[r²SCAN+rVV10//rev-vdW-DF2] the reaction CNC(CH3)NC* + O* → CNC(CH2)NC* + OH* on Ru(0001) (remark: not checked against measurements): Δ_rE for separately adsorbed species = 0.64 eV
[optB88-vdW//rev-vdW-DF2] the reaction Mo(CH2CHCH2)Cp(CO)2* + O* → Mo(cyclo[CCHCHCHCH])(CH2CHCH2)(CO)2* + OH* on Mo(321) (remark: this method puts whole depositions too far uphill): Δ_rE for separately adsorbed species = -0.06 eV